Formula	Case	Functional	Remark	XPS chemical shift of Sn 3d5/2 vs. Sn bonded to 4 Cl in SnCl4(g) [eV]	Sn 3d5/2 final-state shift (screening part only) vs. Sn bonded to 4 Cl in SnCl4(g) [eV]
bare α-Al2O3(0001)	Sn atom (bonded to 3 Cl, and to 2 O of the surface) of intact adsorbed SnCl4, coverage 0.73 per nm²	r2SCAN ΔSCF on r2SCAN+rVV10 geometries	not checked against measurements; partly dissociated, with a bond stretched by over 18%; at best metastable, as a reacted form is lower; less sure, as electrons probably drifted into a level that the hole pulls down	-2.27	-1.22